ordered Ba1.5Sr0.5NiH4 (space group Amm2)
functional: vdW-DF3-opt2
energy of mixing from Sr2NiH4 and Ba2NiH4 in the I4/mmm structure: 6.205 meV/atom

ordered Ba0.5Sr1.5NiH4 (space group Amm2)
functional: vdW-DF3-opt2
energy of mixing from Sr2NiH4 and Ba2NiH4 in the I4/mmm structure: 7.401 meV/atom